{"formula": "Si(110), with one H on each top Si atom", "case": "reaction Si-H* + SiMe3(NMe2) → Si-SiMe3* + HNMe2 (SiMe3(NMe2) = (dimethylamino)trimethylsilane), 1.25 nm² cell", "xc": "r2SCAN+rVV10", "remark": "this method missed its lab check on barriers; a higher saddle may lie on the way; the saddle covers only part of the step", "energy barrier with respect to the adsorbed state [eV]": 1.63, "transition-state energy referenced to the reactants at infinite separation [eV]": 1.21}
{"formula": "silanol-terminated SiO2(101) in the α-cristobalite structure, αOH = 4.9 OH/nm² (single silanols only)", "case": "reaction O-H* + AlMe2Cl → O-AlMeCl* + CH4 (first ligand exchange), 1.63 nm² slab cell", "xc": "r2SCAN+rVV10", "remark": "this method missed its lab check on barriers", "activation energy with respect to the adsorbed reactant [eV]": 0.67, "apparent barrier referenced to separated reactants [eV]": -0.78, "reverse barrier from the adsorbed products [eV]": 2.23}
{"formula": "otherwise hydrogen-covered silicon (001)-(2×1) surface", "case": "reaction Si2H5* + H* → SiH2* + SiH4(g) (elimination from an adsorbed fragment; the group's SiH3 leaves with the other site's H, and its Si atom bonds to that site) at the two atoms of one dimer (Ge-Si2H5 and Ge-H), 2.36 nm² slab cell", "xc": "HSE06-D3(BJ)//r2SCAN+rVV10", "remark": "not checked against measurements; a lower path may exist", "activation energy Ea [eV]": 2.37, "reverse barrier from the adsorbed products [eV]": 1.38, "ΔE‡_overall, largest rise from any state to a subsequent one, desorption step included [eV]": 2.37}